Computed values

orthorhombic CsPbBr3 (010) with a tetragonal AgAlS2 (101) overlayer; r2SCAN+rVV10 with HSE06 band edges; ΔEv (film relative to the substrate): -0.293 eV; ΔEc (film relative to the substrate): 1.23 eV
I4/mmm Ba4As2O(001) on Pnma Ca2SiO4(100); r2SCAN+rVV10 with HSE06 band edges; ΔEv (film relative to the substrate): 4.18 eV; ΔEc (film relative to the substrate): -0.617 eV
orthorhombic GeAsSe (001) with a HfO2 (001) (Pbca) overlayer; r2SCAN+rVV10 with HSE06 band edges; ΔEv (film relative to the substrate): -1.91 eV; ΔEc (film relative to the substrate): 1.82 eV
α-Ge3N4 (10-10) with a chalcopyrite CuAlTe2 (110) overlayer; r2SCAN+rVV10 with HSE06 band edges; ΔEv (film relative to the substrate): 0.690 eV; ΔEc (film relative to the substrate): -1.02 eV